Computed values

BP3 (space group R-3m) was studied in DFT (r2SCAN), where its volume per atom equals 17.8 Å³ per atom.